First-principles data

Task: estimate the r²SCAN result for ThRe2C3 in Cmmm, #65.
Answer: volume 14 Å³ per atom

Q: What does r²SCAN give for CdFe2S4 in I-4, #82?
A: The magnetic moment is 0.0 μB per atom.

Task: estimate the PBE result for MgV2H7 in R-3m.
Answer: formation energy -0.1 eV per atom

Q: What does a learned potential give for AsHBr2 in Cmc21?
A: The height above the crystal of the lowest other structure that a search finds, as a learned potential, and not DFT, relaxes both is -14 meV per atom.

Task: estimate the r²SCAN+U result for 3R-silver nickelate in R-3m, #166.
Answer: magnetic moment 0.2 μB per atom

Q: What does PBE give for scheelite-type SrZnF4?
A: The formation energy is -3.1 eV per atom.

Task: estimate the r²SCAN result for VCrH2 in C2/m, #12.
Answer: volume 8 Å³ per atom

Q: What does r²SCAN+rVV10 give for cesium arsenide in R-3, #148?
A: The magnetic moment is 0.0 μB per atom.

Q: What does r²SCAN give for YbAuSb in F-43m, #216?
A: The formation energy is -0.9 eV per atom.

Task: estimate the r²SCAN result for CsLaHfO4 in P4/nmm.
Answer: computed least direct gap 4.07 eV

Task: estimate the r²SCAN result for CuPt3O4 in Pm-3n, #223 (remark: the magnetic order is undecided).
Answer: magnetic moment 0.0 μB per atom

Task: estimate the HSE06 result for LiTbO2 in Pnma, #62.
Answer: volume 13 Å³ per atom

Q: What does HSEsol give for Cs3Au3Sb2 in R-3m, #166?
A: The computed band gap is 1.7 eV.

Task: estimate the AFQMC on cohesion (with the RPA's size correction) result for Li2MgH4 in Pbam, #55.
Answer: cohesive energy by AFQMC 2.41 eV per atom and share of the cohesive energy that comes from correlation 26 %

Task: estimate the PBEsol result for SrInGaO4 in Pnma, #62 (compare: mixture).
Answer: volume in PBEsol 14.87 Å³ per atom and formation energy in PBEsol -2.161 eV per atom

Task: estimate the a learned potential, which relaxed it where DFT didn't result for ReIr4Cu3 in P-6m2, #187.
Answer: volume, as a learned potential alone relaxes it 13.41 Å³ per atom, formation energy, as a learned potential alone relaxes it -0.004 eV per atom and energy above rivals, as a learned potential alone relaxes it 87 meV per atom

Task: estimate the PBE result for copper dichromate in C2/c, #15.
Answer: formation energy -1.5 eV per atom

Q: What does r²SCAN+rVV10 give for CsCuHg2I6 in P21, #4?
A: The shear modulus is 5 GPa and the Young's modulus is 14 GPa.

Task: estimate the HSE06 result for α′-calcium borohydride.
Answer: computed band gap 6.7 eV

Task: estimate the HSE06 result for Li3BiF6 in P21/m, #11.
Answer: computed least direct gap 6.57 eV

Q: What does r²SCAN give for ScPt2Cd in Fm-3m, #225?
A: The density is 13.13 g/cm³, the cohesive energy is 5.02 eV/atom and the states at Fermi level is 0.44 per eV per atom.

Task: estimate the HSEsol result for BaAu2SnS4 in C2221, #20.
Answer: formation energy -0.9 eV per atom

Task: estimate the HSE06 result for FeCrF6 in R-3, #148.
Answer: computed least direct gap 3.92 eV and density 3.56 g/cm³

Task: estimate the PBE result for ZrGa in I41/amd.
Answer: magnetic moment 0.0 μB per atom

Q: What does r²SCAN give for TmAuIn in P-62m, #189?
A: The formation energy is -0.9 eV per atom.

Task: estimate the r²SCAN result for CaIr3Si2 in Imma, #74.
Answer: formation energy -0.9 eV per atom

Task: estimate the r²SCAN+U+rVV10 result for KFeCl4 in P1.
Answer: computed least direct gap 2.66 eV

Q: What does HSE06 give for Cs2P4S11 in C2, #5?
A: The computed band gap is 2.7 eV.

Task: estimate the r²SCAN result for NdHg in Pm-3m, #221.
Answer: shear modulus 18 GPa and Young's modulus 50 GPa

Task: estimate the PBE result for TaIr in Pm-3m, #221.
Answer: formation energy -0.3 eV per atom

Q: What does r²SCAN give for NaAuTe in P63/mmc, #194 (no spin)?
A: The formation energy is -0.6 eV per atom.

Task: estimate the r²SCAN result for Zr2NiP in P21/m, #11.
Answer: formation energy -0.9 eV per atom